DFT results

ordered Ga0.5Al0.5P (R-3m), (11-20) face, t_film = 9.6 Å / r2SCAN+D4 / surface energy 1.15 J/m²
Cs2TiP2 (Ibam), Nb substituting for Ti, 1 in 6 / hybrid DFT (HSE06) / lattice constant a 7.775 Å / lattice constant b 14.19 Å / lattice constant c 6.460 Å / mean distance from the doped site to its 4 nearest neighbours 2.407 Å / change in volume per atom 0.486 %
AlMg2S8Ti3 (R-3m), magnesium-site gold (Au_Mg), on 1 of 4 sublattice sites / vdW-DF-cx (remark: doubtful: it includes the strain energy of another functional's geometry) / substitution energy 2.38 eV
ordered Hf0.125Zr0.875N (C2/m), nitrogen-site selenium (Se_N) (site 4 of 4), on 1 of 24 sublattice sites / DFT (r2SCAN) (remark: doubtful) / substitution energy 4.03 eV
Al5Ni4Rh (P4/mmm), (110) face, t_film = 8.2 Å / HSE03 / work function 4.80 eV
Ga2GeIn2SnTe6 (Amm2) / HISS / calculated band gap 0.00 eV
Sn2HgBi2 (P4/mbm), (100) surface, 12.9 Å film / DFT (PBEsol) (remark: doubtful) / work function 4.07 eV
In6NPSb4 (Pmm2), antimony-site germanium (Ge_Sb) (site 1 of 2), on 1 of 8 sublattice sites / DFT (PBEsol) / substitution energy 0.53 eV
α-tellurium(IV) oxide, (100) face, t_film = 9.7 Å / DFT (PBEsol) / surface energy 0.47 J/m²
MgO6Zn5 (C2/m), neutral antisite magnesium on the zinc sublattice (Mg_Zn) (site 1 of 3), 36-atom supercell / hybrid DFT (HSE06) / calculated widest gap near the Fermi level 3.249 eV / calculated gap between filled and empty levels 3.249 eV
CdClO2Sb (P2_1/m), (110) face, t_film = 6.6 Å / hybrid DFT (HSE06) / calculated band gap 3.66 eV
CuSbTi (I4/mmm), (001) face, t_film = 20.1 Å / DFT (LDA) / density of states within about 0.2 eV of the Fermi level 0.682 states/eV per atom